Simulation summary

PdSnF6 (space group R-3m) by hybrid DFT (HSE06) => theoretical lowest direct band-gap energy E_dir 2.417 eV, orientationally averaged effective hole mass (harmonic average) 1.573 m0